Simulation summary

Within MACE-MPA-0 (machine-learned potential), rhombohedral Pt3FeNb2 (space group R-3m) (remark: not the ground state) is found to have a bulk elastic modulus of 211 GPa.